Computed values

compound, symmetry, system, theory, remark, substitutional energy [eV]
PaP2, P4/nmm, "Sr substituting for Pa, 1 in 8", r2SCAN+SOC, doubtful: it includes the strain energy of another functional's geometry, 1.2